crystal; space group; case; functional; DOS within ~0.4 eV of E_F [states/eV per atom]
SrCaNb2O6; I-42m; -; DFT-PBEsol; 0.282
Au2In2SnSb; P-4m2; Bi_{Sb}, 1 out of 4; optB88-vdW; 0.423